Computed values

compound, symmetry, case, method, remark, result
gas-phase dissociation AsH2(OiPr) → AsH(OiPr) + H, -, -, ωB97M-V//ωB97X-D3(BJ), not checked against measurements, bond dissociation energy at 0 K 2.90 eV
CHNH* → CH* + NH* on W(110), -, -, rev-vdW-DF2, not checked against measurements, energy of reaction with all species adsorbed separately -1.36 eV
amorphous In-Ga-Zn oxide (In:Ga:Zn = 4:2:3), -, "Ga atom (bonded to 4 O; 3.57 Å from the defect) at an O vacancy (charge +2; the missing O was bonded to 1 Ga and 2 Zn; nearest metals Zn at 2.0 Å, Ga at 2.1 Å, Zn at 2.3 Å, In at 3.5 Å and Ga at 3.6 Å)", DFT-r2SCAN, such values missed their lab check; a learned potential made the glass, ⁷¹Ga quadrupole coupling constant (C_Q) 19.3 MHz; asymmetry parameter η of the electric field gradient tensor 0.77
"thermal ALD of RuSi on Ru/Si-terminated CsCl-type RuSi(110) from RuCl4, then SiH3CH3", -, "doses: 10 Pa for 2 s then 100 Pa for 10 s, with 5 s purges", a mean-field microkinetic model on optB88-vdW//rev-vdW-DF2 (worse than guessing on published processes), "this model missed its lab check; growth from the precursor alone may be false; saturation is unsure, as dense layers rebuild the surface; self-limited growth, off the film's composition, with solid C favoured", net growth per cycle (GPC) of Ru at 100 °C 4.9 atoms/nm²; net growth per cycle (GPC) of Si at 100 °C 0.13 atoms/nm²; net growth per cycle (GPC) of Ru at 200 °C 4.0 atoms/nm²; net growth per cycle (GPC) of Si at 200 °C 0.017 atoms/nm²
amorphous InGaZnO4 of low density (4.75 g/cm³), -, "In atom (bonded to 5 O; 3.38 Å from the defect) at an O vacancy holding one H (charge +1; as H on metal; the missing O was bonded to 2 In and 1 Ga; nearest metals Ga at 1.8 Å, In at 2.3 Å, In at 2.4 Å, Ga at 3.3 Å and Zn at 3.4 Å)", HSE06 on r²SCAN geometries, "such values missed their lab check, which had only other elements; a learned potential made the glass", ¹¹⁵In C_Q 171 MHz
gaseous Ti(CH3CH(CH3)O)4, -, -, PBE0-D3(BJ), -, dipole moment (magnitude) 1.73 D; HOMO energy (E_HOMO) -7.35 eV; computed E_LUMO − E_HOMO 6.82 eV; zero-point vibrational energy 1031.5 kJ/mol; standard entropy S° at 298 K 691 J/(mol K)
NiSi, "Pnma, orthorhombic", "random substitution of silicon by nickel, 6% of Si sites, equivalent to 3.1 per 100 total lattice sites", DFT-PBEsol, "a cell changed shape, which a film might not allow", DOS at E_F 0.31 states/(eV atom)
hexagonal La2O3, "P-3m1, trigonal", "F-for-O substitution neighboring an Al-for-La substitution, charge-state-specific ground-state geometry", DFT-HSE06, not checked against measurements, "lowest eigenvalue of the elastic dipole tensor in charge state +1, with the Fermi level at the VBM (positive for lattice expansion) -10.5 eV; intermediate principal component of the defect elastic dipole in charge state +1, Fermi energy at the valence-band maximum, positive for a defect that expands the host -7.5 eV; highest principal component of the elastic dipole tensor, P_max (charge state +1, Fermi level at the valence band maximum, positive for expansion of the host) 2.9 eV"